{"compound": "Hg2Zn3S2Te3", "space_group": "R3m", "system": "(10-10) in-plane biaxial strain of +1%", "method": "r2SCAN+rVV10", "E_strained − E_unstrained [meV atom⁻¹]": 1.347, "average in-plane stress (tensile positive) [GPa]": 0.826}
{"compound": "Sr2HgO2Cl2", "space_group": "C2/m", "system": "(001) in-plane biaxial strain of +1%", "method": "GGA-PBEsol", "E_strained − E_unstrained [meV atom⁻¹]": 0.353, "average in-plane stress (tensile positive) [GPa]": 0.252}
{"compound": "Na2YBiTe4", "space_group": "P2/m", "system": "(100) plane strained biaxially by +2%, remaining dimensions unchanged", "method": "GGA-PBEsol", "E_strained − E_unstrained [meV atom⁻¹]": 5.118, "average in-plane stress (tensile positive) [GPa]": 1.245}
{"compound": "TaRu5Si4", "space_group": "P4/mmm", "system": "(110) in-plane biaxial strain of +1.5%", "method": "r2SCAN+SOC", "remark": "doubtful", "E_strained − E_unstrained [meV atom⁻¹]": 6.798}
{"compound": "α-GeTe", "space_group": "R3m", "system": "+0.5% biaxial strain in the (0001) plane", "method": "r²SCAN", "E_strained − E_unstrained [meV atom⁻¹]": 0.395, "average in-plane stress (tensile positive) [GPa]": 0.449}
{"compound": "MgZrN2", "space_group": "I4_1/amd", "system": "(001) in-plane biaxial strain of -1%", "method": "r²SCAN", "E_strained − E_unstrained [meV atom⁻¹]": 3.393, "average in-plane stress (tensile positive) [GPa]": -4.647}
{"compound": "InBiO2", "space_group": "P63/mmc", "system": "-3.6% biaxial strain in the (11-20) plane", "method": "GGA-PBEsol", "remark": "doubtful", "E_strained − E_unstrained [meV atom⁻¹]": 29.66}
{"compound": "α-Ti", "system": "(10-10) plane strained biaxially by +1.5%, remaining dimensions unchanged", "method": "GFN1-xTB (tight binding)", "E_strained − E_unstrained [meV atom⁻¹]": 11.52, "average in-plane stress (tensile positive) [GPa]": 4.776}